Calculated properties

With transition-state theory on HSE06-D3(BJ)//r2SCAN+rVV10, we obtain for the reaction Sb(CH3)3(g) → Sb(CH3)2* + CH3* (dissociative adsorption; Sb(CH3)2 goes to the As atom and CH3 to the Ga atom) at a threefold atom at the trench's edge and the dimer atom that it bears (bare Ga and bare As) on clean GaAs(001) β2(2×4) (2.55 nm² cell) (remark: r2SCAN+rVV10 missed its lab check on barriers; a higher saddle may lie on the way; a lower path may exist) a log10 of the rate of crossing the barrier in s⁻¹ (from the gas at 1 Torr, per free site, 400 °C) of -3.3, a log10 of the rate of crossing the barrier in s⁻¹ (from the gas at 1 Torr, per free site, 550 °C) of -2.6, a log10 of the rate of crossing the barrier in s⁻¹ (from the gas at 1 Torr, per free site, 700 °C) of -2.1, a log10 of the rate constant of crossing the barrier in s⁻¹ (from the adsorbed state, 400 °C) of -2.0, a log10 of the rate constant of crossing the barrier in s⁻¹ (from the adsorbed state, 550 °C) of 0.6 and a log10 of the rate constant of crossing the barrier in s⁻¹ (from the adsorbed state, 700 °C) of 2.4.
Calculations on the reaction O-InCl2* + H2O → O-InCl(OH)* + HCl (co-reactant's ligand exchange; following O-H* + InCl3 → O-InCl2* + HCl; the grafted In is bonded to one O and one OH of the surface) on hydroxylated rutile SnO₂(110) with 4.7 terminal OH and 4.7 bridging OH per nm² (1.29 nm² cell) with transition-state theory on r2SCAN+rVV10 (remark: this method missed its lab check on barriers; sensitive to the slab's thickness; the products lie above the transition state) yield a log10 of the rate of crossing the barrier in s⁻¹ (from the gas at 1 Torr, per free site, 200 °C) of 1.0, a log10 of the rate of crossing the barrier in s⁻¹ (from the gas at 1 Torr, per free site, 300 °C) of 1.1, a log10 of the rate of crossing the barrier in s⁻¹ (from the gas at 1 Torr, per free site, 400 °C) of 1.2, a log10 of the rate constant of crossing the barrier in s⁻¹ (from the adsorbed state, 100 °C) of -1.3, a log10 of the rate constant of crossing the barrier in s⁻¹ (from the adsorbed state, 200 °C) of 1.6 and a log10 of the rate constant of crossing the barrier in s⁻¹ (from the adsorbed state, 300 °C) of 3.5.
With transition-state theory on HSE06-D3(BJ)//r2SCAN+rVV10 with a ωB97M-V cluster correction, we obtain for the reaction O-SiMe(OMe)2* + H2O → O-SiMe(OH)(OMe)* + MeOH (co-reactant's ligand exchange; following O-H* + SiMe(OMe)3 → O-SiMe(OMe)2* + MeOH; the grafted Si is bonded to one O of the surface) on α-cristobalite SiO₂(101) surface with 4.9 single silanol groups/nm² (1.63 nm² cell) (remark: r2SCAN+rVV10 missed its lab check on barriers; a higher saddle may lie on the way) a log10 of the rate of crossing the barrier in s⁻¹ (from the gas at 1 Torr, per free site, 100 °C) of -8.6, a log10 of the rate of crossing the barrier in s⁻¹ (from the gas at 1 Torr, per free site, 200 °C) of -6.7, a log10 of the rate of crossing the barrier in s⁻¹ (from the gas at 1 Torr, per free site, 300 °C) of -5.5, a log10 of the rate of crossing the barrier in s⁻¹ (from the gas at 1 Torr, per free site, 400 °C) of -4.6, a log10 of the rate constant of crossing the barrier in s⁻¹ (from the adsorbed state, 100 °C) of -6.1 and a log10 of the rate constant of crossing the barrier in s⁻¹ (from the adsorbed state, 200 °C) of -2.5.
Calculations on the reaction H2S(g) → SH* + H* (dissociative adsorption; SH goes to the Ge adatom and H to the Ge rest atom) at an adatom and the nearest rest atom (bare Ge and bare Ge) on clean Ge(111)-2×2 with adatoms (1.66 nm² cell) with transition-state theory on HSE06-D3(BJ)//r2SCAN+rVV10 (remark: r2SCAN+rVV10 missed its lab check on barriers) yield a log10 of the rate of crossing the barrier in s⁻¹ (from the gas at 1 Torr, per free site, 300 °C) of 3.2, a log10 of the rate of crossing the barrier in s⁻¹ (from the gas at 1 Torr, per free site, 400 °C) of 3.0, a log10 of the rate of crossing the barrier in s⁻¹ (from the gas at 1 Torr, per free site, 500 °C) of 2.9, a log10 of the rate constant of crossing the barrier in s⁻¹ (from the adsorbed state, 300 °C) of 8.9, a log10 of the rate constant of crossing the barrier in s⁻¹ (from the adsorbed state, 400 °C) of 9.1 and a log10 of the rate constant of crossing the barrier in s⁻¹ (from the adsorbed state, 500 °C) of 9.3.
With transition-state theory on ωB97M-V//r2SCAN+rVV10, we obtain for the reaction H2O(g) + C2H5* → OH* + C2H6(g) (exchange with a surface group; the molecule's H atom bonds to the surface group's C atom, and the rest of the molecule stays on the surface) at a surface Ga atom on otherwise clean GaN(11-20) (a neighbouring N bears H, 1.14 nm² cell) (remark: not checked against measurements) a log10 of the rate of crossing the barrier in s⁻¹ (from the gas at 1 Torr, per free site, 700 °C) of 2.2, a log10 of the rate of crossing the barrier in s⁻¹ (from the gas at 1 Torr, per free site, 900 °C) of 2.2, a log10 of the rate of crossing the barrier in s⁻¹ (from the gas at 1 Torr, per free site, 1100 °C) of 2.3, a log10 of the rate constant of crossing the barrier in s⁻¹ (from the adsorbed state, 700 °C) of 5.9, a log10 of the rate constant of crossing the barrier in s⁻¹ (from the adsorbed state, 900 °C) of 7.2 and a log10 of the rate constant of crossing the barrier in s⁻¹ (from the adsorbed state, 1100 °C) of 8.1.
With transition-state theory on RPBE//r2SCAN+rVV10, we obtain for the ligand transfer F* + PCl3 → Cl* + PFCl2, which hands Cl to a top Ga atom (originally bonded to 3 F and 2 O) on fluorinated β-Ga2O3(010), with 11.6 F per nm² (1.37 nm² cell) (remark: r2SCAN+rVV10 missed its lab check on barriers; the surface is metastable, as it has a lower form) a log10 of the rate of crossing the barrier in s⁻¹ (from the gas at 1 Torr, per free site, 150 °C) of -12.7, a log10 of the rate of crossing the barrier in s⁻¹ (from the gas at 1 Torr, per free site, 250 °C) of -10.1 and a log10 of the rate of crossing the barrier in s⁻¹ (from the gas at 1 Torr, per free site, 350 °C) of -8.3.
With transition-state theory on r2SCAN+rVV10, we obtain for the ligand transfer F* + Al(CH3)3 → CH3* + AlF(CH3)2, which hands CH3 to a top Zr atom (originally bonded to 6 F) on (-111) crystal plane of beta-phase ZrF₄, as a surface (1.80 nm² cell) (remark: this method missed its lab check on barriers; a higher saddle may lie on the way; a lower path may exist; the products lie above the transition state) a log10 of the rate of crossing the barrier in s⁻¹ (from the gas at 1 Torr, per free site, 250 °C) of 4.1, a log10 of the rate of crossing the barrier in s⁻¹ (from the gas at 1 Torr, per free site, 350 °C) of 3.4, a log10 of the rate constant of crossing the barrier in s⁻¹ (from the adsorbed state, 150 °C) of 8.9, a log10 of the rate constant of crossing the barrier in s⁻¹ (from the adsorbed state, 250 °C) of 9.6 and a log10 of the rate constant of crossing the barrier in s⁻¹ (from the adsorbed state, 350 °C) of 10.0.
With transition-state theory on rev-vdW-DF2//r2SCAN+rVV10, we obtain for the reaction Fe(CO)5 → Fe(CO)4* + CO (neutral ligand's displacement) on hydroxylated HfO₂ (monoclinic) (-111), 2.3 terminal + 2.3 bridging OH/nm^2 (1.31 nm² cell) (remark: not checked against measurements) a log10 of the rate of crossing the barrier in s⁻¹ (from the gas at 1 Torr, per free site, 100 °C) of -9.3, a log10 of the rate of crossing the barrier in s⁻¹ (from the gas at 1 Torr, per free site, 200 °C) of -7.3, a log10 of the rate of crossing the barrier in s⁻¹ (from the gas at 1 Torr, per free site, 300 °C) of -5.9, a log10 of the rate of crossing the barrier in s⁻¹ (from the gas at 1 Torr, per free site, 400 °C) of -4.9, a log10 of the rate constant of crossing the barrier in s⁻¹ (from the adsorbed state, 100 °C) of -3.9 and a log10 of the rate constant of crossing the barrier in s⁻¹ (from the adsorbed state, 200 °C) of -0.3.
With transition-state theory on rev-vdW-DF2//r2SCAN+rVV10, we obtain for the etch step H2O2(g) → H2O (near the surface, with no covalent bond to it) + O (on a further Si), with the surface's Si-Si parted, and Si-H formed (the first reaction of H2O2 near the Si-Si back bond of (*Si)3Si(OH)) on Si(111) with a monolayer of H (one on each outermost Si atom) (1.15 nm² cell) (remark: r2SCAN+rVV10 missed its lab check on barriers; another bond may react more easily) a log10 of the rate of crossing the barrier in s⁻¹ (from the gas at 1 Torr, per free site, 25 °C) of -0.8, a log10 of the rate of crossing the barrier in s⁻¹ (from the gas at 1 Torr, per free site, 250 °C) of 0.3, a log10 of the rate of crossing the barrier in s⁻¹ (from the gas at 1 Torr, per free site, 600 °C) of 1.0, a log10 of the rate constant of crossing the barrier in s⁻¹ (from the adsorbed state, 25 °C) of 4.0, a log10 of the rate constant of crossing the barrier in s⁻¹ (from the adsorbed state, 250 °C) of 7.6 and a log10 of the rate constant of crossing the barrier in s⁻¹ (from the adsorbed state, 600 °C) of 9.6.
Calculations on the reaction O-Ti(OtBu)3* + H2O → O-Ti(OH)(OtBu)2* + tBuOH (co-reactant's ligand exchange; following O-H* + Ti(OtBu)4 → O-Ti(OtBu)3* + tBuOH; the grafted Ti is bonded to one O and one OH of the surface) on hydroxylated anatase TiO2(001), with 4.7 terminal OH per nm² (1.28 nm² cell) with transition-state theory on ωB97M-V//r2SCAN+rVV10 (remark: r2SCAN+rVV10 missed its lab check on barriers; the products lie above the transition state) yield a log10 of the rate of crossing the barrier in s⁻¹ (from the gas at 1 Torr, per free site, 100 °C) of 3.7, a log10 of the rate of crossing the barrier in s⁻¹ (from the gas at 1 Torr, per free site, 200 °C) of 3.3, a log10 of the rate of crossing the barrier in s⁻¹ (from the gas at 1 Torr, per free site, 300 °C) of 3.0, a log10 of the rate of crossing the barrier in s⁻¹ (from the gas at 1 Torr, per free site, 400 °C) of 2.8, a log10 of the rate constant of crossing the barrier in s⁻¹ (from the adsorbed state, 100 °C) of 7.5 and a log10 of the rate constant of crossing the barrier in s⁻¹ (from the adsorbed state, 200 °C) of 8.6.
With transition-state theory on r2SCAN+rVV10, we obtain for the reaction H2O(g) → OH* + H* (dissociative adsorption; OH goes to the Ga atom and H to the Sb atom) at two bonded surface atoms (bare Ga and bare Sb) on unpassivated clean GaSb(110) surface (1.58 nm² cell) (remark: this method missed its lab check on barriers) a log10 of the rate of crossing the barrier in s⁻¹ (from the gas at 1 Torr, per free site, 400 °C) of -1.9, a log10 of the rate of crossing the barrier in s⁻¹ (from the gas at 1 Torr, per free site, 550 °C) of -1.0, a log10 of the rate of crossing the barrier in s⁻¹ (from the gas at 1 Torr, per free site, 700 °C) of -0.3, a log10 of the rate constant of crossing the barrier in s⁻¹ (from the adsorbed state, 400 °C) of 2.8, a log10 of the rate constant of crossing the barrier in s⁻¹ (from the adsorbed state, 550 °C) of 4.7 and a log10 of the rate constant of crossing the barrier in s⁻¹ (from the adsorbed state, 700 °C) of 6.0.
Calculations on the reaction N-H* + GeH4 → N-GeH3* + H2 (first ligand exchange) on (0001) surface of β-Si₃N₄ covered with NH₂ (6.0 nm⁻²) and NH (6.0 nm⁻²) (1.50 nm² cell) with transition-state theory on HSE06-D3(BJ)//r2SCAN+rVV10 with a CCSD(T) cluster correction (remark: r2SCAN+rVV10 missed its lab check on barriers) yield a log10 of the rate of crossing the barrier in s⁻¹ (from the gas at 1 Torr, per free site, 100 °C) of -21.6, a log10 of the rate of crossing the barrier in s⁻¹ (from the gas at 1 Torr, per free site, 200 °C) of -16.6, a log10 of the rate of crossing the barrier in s⁻¹ (from the gas at 1 Torr, per free site, 300 °C) of -13.3, a log10 of the rate of crossing the barrier in s⁻¹ (from the gas at 1 Torr, per free site, 400 °C) of -11.0, a log10 of the rate constant of crossing the barrier in s⁻¹ (from the adsorbed state, 100 °C) of -15.1 and a log10 of the rate constant of crossing the barrier in s⁻¹ (from the adsorbed state, 200 °C) of -9.5.
With transition-state theory on rev-vdW-DF2//r2SCAN+rVV10, we obtain for the reaction Sb(CH3)3(g) → Sb(CH3)2* + CH3* (dissociative adsorption; Sb(CH3)2 goes to the Sb atom and CH3 to the In atom) at two bonded surface atoms (bare In and bare Sb) on clean InSb(110) (1.80 nm² cell) (remark: r2SCAN+rVV10 missed its lab check on barriers) a log10 of the rate of crossing the barrier in s⁻¹ (from the gas at 1 Torr, per free site, 300 °C) of -7.4, a log10 of the rate of crossing the barrier in s⁻¹ (from the gas at 1 Torr, per free site, 400 °C) of -6.2, a log10 of the rate of crossing the barrier in s⁻¹ (from the gas at 1 Torr, per free site, 500 °C) of -5.3, a log10 of the rate constant of crossing the barrier in s⁻¹ (from the adsorbed state, 300 °C) of -1.7, a log10 of the rate constant of crossing the barrier in s⁻¹ (from the adsorbed state, 400 °C) of 0.4 and a log10 of the rate constant of crossing the barrier in s⁻¹ (from the adsorbed state, 500 °C) of 1.9.
Calculations on the etch step (*C)3Si• + C2F6(g) → (*C)3SiF + CF3(CF2)(g) (the dangling bond taking F from C2F6) on 4H-SiC(0001) with a single hydrogen atom chemisorbed on each first-layer Si atom (0.98 nm² cell) with transition-state theory on HSE06-D3(BJ)//r2SCAN+rVV10 (remark: this method missed its lab check on barriers; on the hexagonally stacked one of this polytype's two terraces; semilocal DFT tends to lower or remove radicals' barriers) yield a log10 of the rate of crossing the barrier in s⁻¹ (from the gas at 1 Torr, per free site, 25 °C) of -14.3, a log10 of the rate of crossing the barrier in s⁻¹ (from the gas at 1 Torr, per free site, 250 °C) of -7.3, a log10 of the rate of crossing the barrier in s⁻¹ (from the gas at 1 Torr, per free site, 600 °C) of -3.3, a log10 of the rate constant of crossing the barrier in s⁻¹ (from the adsorbed state, 25 °C) of -5.9 and a log10 of the rate constant of crossing the barrier in s⁻¹ (from the adsorbed state, 250 °C) of 2.1.
Calculations on the ligand transfer F* + WCl6 → Cl* + WFCl5, which hands Cl to a top Hf atom (originally bonded to 6 F) on HfF₄ (100) surface (1.52 nm² cell) with transition-state theory on HSE06-D3(BJ)//r2SCAN+rVV10 (remark: r2SCAN+rVV10 missed its lab check on barriers) yield a log10 of the rate of crossing the barrier in s⁻¹ (from the gas at 1 Torr, per free site, 150 °C) of 0.2, a log10 of the rate of crossing the barrier in s⁻¹ (from the gas at 1 Torr, per free site, 250 °C) of 0.2, a log10 of the rate of crossing the barrier in s⁻¹ (from the gas at 1 Torr, per free site, 350 °C) of 0.2, a log10 of the rate constant of crossing the barrier in s⁻¹ (from the adsorbed state, 150 °C) of 2.4, a log10 of the rate constant of crossing the barrier in s⁻¹ (from the adsorbed state, 250 °C) of 4.3 and a log10 of the rate constant of crossing the barrier in s⁻¹ (from the adsorbed state, 350 °C) of 5.6.
Calculations on the reaction SiH3CH3(g) → SiH3* + CH3* (dissociative adsorption; SiH3 goes to the Sn atom and CH3 to the Ge atom) at neighbouring atoms of two dimers in one row (bare Ge and bare Sn) on otherwise H-covered Ge(001)-2×1 (2.56 nm² cell) with transition-state theory on rev-vdW-DF2//r2SCAN+rVV10 (remark: r2SCAN+rVV10 missed its lab check on barriers) yield a log10 of the rate of crossing the barrier in s⁻¹ (from the gas at 1 Torr, per free site, 300 °C) of -8.0, a log10 of the rate of crossing the barrier in s⁻¹ (from the gas at 1 Torr, per free site, 400 °C) of -6.7, a log10 of the rate of crossing the barrier in s⁻¹ (from the gas at 1 Torr, per free site, 500 °C) of -5.6, a log10 of the rate constant of crossing the barrier in s⁻¹ (from the adsorbed state, 300 °C) of -0.8, a log10 of the rate constant of crossing the barrier in s⁻¹ (from the adsorbed state, 400 °C) of 1.1 and a log10 of the rate constant of crossing the barrier in s⁻¹ (from the adsorbed state, 500 °C) of 2.5.